Calculated properties

Al₂MoTi₃ [Cmmm], +3% biaxial strain in the (100) plane, other dimensions held by GGA-PBEsol -> calculated E_g 0.00 eV
TiC [Cmmm] by MS2 -> calculated E_g 0.00 eV
HfS2 [P63/mmc] by HSEsol -> calculated E_g 0.99 eV; vs observed: HfS2 (hexagonal): band gap 2.0 eV (indirect)
SnCd₄Se₅ [I4̄] by GGA-PBEsol -> calculated E_g 1.23 eV